Calculated properties

At the DFT (PBEsol) level, the Ge_Sb defect in CsKAgSb (P2₁/m, No. 11) (substituted fraction x = 1/8) shows a net spin moment of the cell of 1 μB and a largest spin moment on one atom of 0.230 μB.

At the PBEsol+D3 level, the N_O defect (1-fold site) in BaH₅O₃Br (P4/nmm, No. 129) (substituted fraction x = 1/12) shows a net spin moment of the cell of 1 μB and a largest spin moment on one atom of 0.688 μB.

At the WC level, the Mo_Si defect in zinc metasilicate (ZnSiO₃) (Ibam, No. 72) (substituted fraction x = 1/8) shows a net spin moment of the cell of 2 μB and a largest spin moment on one atom of 1.453 μB.

According to r2SCAN meta-GGA, the Sn_Co defect in Rb₂AgCoCl₆ (Fm3̄m, No. 225) (substituted fraction x = 1/4) has a net spin moment of the cell of 7 μB and a largest spin moment on one atom of 2.461 μB.

At the r2SCAN meta-GGA level, the H_O defect (site 3 of 4) in beta-distrontium silicate (substituted fraction x = 1/16) shows a net spin moment of the cell of 1 μB and a largest spin moment on one atom of 0.125 μB.

At the r2SCAN meta-GGA level, Se substituting for N in CuCNS (P63mc) (1 in 8) shows a net spin moment of the cell of 0.999 μB and a largest spin moment on one atom of 0.369 μB.

At the r²SCAN+rVV10 level, the V_F× defect (next to 1 Al) in artroeite (H₂PbAlO₂F₃) (36-atom supercell) shows a net spin moment of the cell of 1 μB and a largest spin moment on one atom of 0.145 μB.

According to DFT-LDA, the V_Sn× defect in 2H-stannic sulfide (P3̄m1, No. 164) (27-atom supercell) (remark: doubtful: the moment doesn't fit the electron count, so bands are partly filled on this k-mesh) has a net spin moment of the cell of 3.782 μB and a largest spin moment on one atom of 0.590 μB.

According to DFT (PBEsol), the Hf_Ta defect in Mn₂Ta₂O₇ (C2/m, No. 12) (substituted fraction x = 1/6) (remark: not the ground state) has a net spin moment of the cell of 29 μB and a largest spin moment on one atom of 4.152 μB.

At the r2SCAN meta-GGA level, the Sn_Ga defect (site 1 of 2) in barium gallate (BaGa₂O₄) (Cc, No. 9) (substituted fraction x = 1/8) shows a net spin moment of the cell of 1 μB and a largest spin moment on one atom of 0.161 μB.

According to vdW-DF-cx, the Se_Cl defect (site 1 of 6) in KTcCl₃ (Cc, No. 9) (substituted fraction x = 1/24) has a net spin moment of the cell of 0.999 μB and a largest spin moment on one atom of 0.449 μB.

According to TPSS, Ag substituting for Mg in MgCd3Po4 (I-42m) (1 in 4) (remark: doubtful) has a net spin moment of the cell of 0.250 μB and a largest spin moment on one atom of 0.030 μB.

At the r²SCAN+D3(BJ)-ATM level, Bi substituting for Ge in YAlGeO5 (Pbam) (1 in 4) (remark: doubtful) shows a net spin moment of the cell of 1 μB.

At the r2SCAN meta-GGA level, the Inᵢ× defect in CaIn₂PbCl₆ (R3, No. 146) (30-atom supercell) shows a net spin moment of the cell of 0.997 μB and a largest spin moment on one atom of 0.184 μB.

According to r²SCAN+rVV10, a neutral Ge-on-Mn antisite in Cu2MnGeS4 (Pmn21) (32-atom cell) has a net spin moment of the cell of 15 μB and a largest spin moment on one atom of 4.284 μB.

According to MS-B86bl, the Cl_Se defect in uranium oxide selenide (UOSe) (P4/nmm, No. 129) (x_Cl = 25%) has a net spin moment of the cell of 8.993 μB and a largest spin moment on one atom of 2.252 μB.